{"formula": "pristine Ru(0001)", "case": "surface Ru atom (bonded to 9 Ru, and to O of the adsorbate; level with the adsorbate-free surface's top heavy atom; one of 2 alike) beside reacted Cr(CO)6 (split into C4CrO4 (on Ru) and 2 × CO (on Ru)), coverage = 0.99/nm2", "xc": "r2SCAN ΔSCF on r2SCAN+rVV10 geometries", "remark": "its lab check passed, but had no case like this; other products may be lower", "ruthenium 3d5/2 electron binding energy below the Fermi level after calibration against a single experimental peak [eV]": 279.78, "Ru 3d5/2 core-level shift with respect to the substrate line [eV]": -0.22, "initial-state Ru 3d5/2 chemical shift referenced to the substrate signal [eV]": -0.17, "final-state contribution to the Ru 3d5/2 core-level shift relative to the substrate peak [eV]": -0.05}